With r2SCAN+rVV10, we obtain for Cs4HgSb2 (R-3m) an electron effective mass of 0.31 mₑ.